Computed values

Crystal; Symmetry; System; Method; Second-order elastic constant C44 [GPa]; Polycrystalline Poisson's ratio ν (Hill average); Longitudinal sound velocity v_l (polycrystalline) [km s⁻¹]; Aggregate shear-wave velocity V_S [km s⁻¹]; Debye characteristic temperature from elastic data [K]; experiment
alpha-AlF₃; R3̄c, #167; -; PET-OMAD-S (machine-learned potential); 65.57; -0.013; 6.051; 4.307; 620.9; -
fluorite CdF₂; -; pressure: 10 GPa; DFT-PBEsol; 28.95; 0.388; 5.502; 2.356; 344.9; "CdF2 (cubic, Fm-3m) at ambient pressure: C44 = 21.8 GPa; CdF2 (fluorite, Fm-3m) at ambient pressure: Poisson's ratio = 0.358 (295 K, Hill average of single-crystal constants, ultrasonic pulse), longitudinal speed of sound = 4.838 km/s (295 K, Hill average of single-crystal constants, ultrasonic pulse), transverse speed of sound = 2.26 km/s (295 K, Hill average of single-crystal constants, ultrasonic pulse), Debye temperature = 321.9 K (295 K, from elastic constants, Hill average of single-crystal constants, ultrasonic pulse)"